Within r2SCAN, a Ga atom (bonded to 5 O; 3.92 Å from the defect) at an O vacancy holding two H (charge 0; as two H on metals; the missing O was bonded to 1 In and 2 Ga; nearest metals Ga at 2.0 Å, Ga at 2.0 Å, In at 2.4 Å, Zn at 2.9 Å and Zn at 3.0 Å) in a-InGaZnO<sub>4</sub> (remark: such values missed their lab check; a learned potential made the glass) is found to have a C_Q(⁷¹Ga) of 20.2 MHz and a η<sub>Q</sub> of 0.18.